DFT results

At the r2SCAN+rVV10 level, K3Sr2NpS6 (potassium strontium neptunium sulfide) [C2/m] shows a field gradient Vzz (Sr) of 3.08 ×10²¹ V/m², a field gradient's asymmetry (Sr) of 0.07, a quadrupole coupling size (Sr) of 22.7 MHz and a highest NQR line (Sr) of 3.79 MHz.
At the r2SCAN+rVV10 level, BaBiAlSe4 [P21/m] shows an energy above hull of 75 meV/atom, a cohesive energy of 3.96 eV/atom, a density of 5.68 g/cm³ and a formation energy with spin-orbit coupling of -1.163 eV/atom.
At the r2SCAN level, BaAl4O7 [C2/c] shows a distance to the next valence band of 0.71 eV.
At the r2SCAN level, ZnIrTaO6 (zinc iridium tantalum oxide) [P4_2nm] shows a gap slope with pressure of -2.8 meV/GPa, a calculated gap slope with log volume of 0.60 eV, a calculated least direct gap slope with log volume of -0.24 eV, a log moment slope with log volume of 0.17 and a hydrostatic bulk modulus of 211 GPa.